According to PET-MAD-S 1.6 (machine-learned potential), Cd7S2Se5 (Immm) (Immm ordered phase, 48% dissimilar pairs) has a V/N of 22.1 Å^3/atom.

According to DFT (PBEsol), CsCl-type TaMo (remark: without LO-TO splitting) has a highest Γ-point phonon frequency of 228 1/cm.

According to DFT (PBEsol), a sheet of CdFePBr (remark: not the ground state) has a work function φ of 5.37 eV.

According to GFN1-xTB (tight binding), GeSi7 (I-42m) (-1.5% biaxial strain parallel to (001)) has a V/N of 21.9 Å^3/atom.

At the MACE-MPA-0 (machine-learned potential) level, TaWCo4 (F-43m) shows an incompressibility of 244 GPa.

At the DFT (PBE) level, Ta2TiCo9 (P-3m1) (-1.2% uniaxial strain along [0001]) shows a mean transverse strain ε_trans of 0.263 %.

According to DFT (PBEsol), WSb2 (Pnnm) has a ρ_calc of 10.49 g cm⁻³, a nearest-neighbor distance averaged over all atoms of 2.743 Å, an a of 6.441 Å, a lattice parameter b of 6.985 Å, a cell length c of 3.008 Å and an average distance from the W site to its 6 nearest neighbors of 2.753 Å.

According to DFT-LDA, Cd2SSe (P3m1) (+1.6% biaxial strain parallel to (10-10)) (remark: doubtful: the gap is so narrow that the bands may be inverted) has a direction-averaged hole mass mh (harmonic mean) of 0.146 m_e.